Calculated properties

[r²SCAN] CoAl (Pm3̄m), under uniaxial tension along [221], all other stress components relaxed (remark: run without spin, though a magnetic state lies lower at the highest stress; past the first instability in r2SCAN): interatomic distance of the most elongated Co-Al neighbor pair at 17.5% strain in tension = 2.852 Å, interatomic distance of the most elongated Co-Al neighbor pair at 20% strain in tension = 2.914 Å, interatomic distance of the most elongated Co-Al neighbor pair at 22.5% strain in tension = 2.976 Å, interatomic distance of the most elongated Co-Al neighbor pair at 25% strain in tension = 3.038 Å, interatomic distance of the most elongated Co-Al neighbor pair at 27.5% strain in tension = 3.101 Å, interatomic distance of the most elongated Co-Al neighbor pair at 30% strain in tension = 3.164 Å